Simulation summary

When half-Heusler LiMgP is calculated with revPBE, the volume is 18.5 Å³/atom.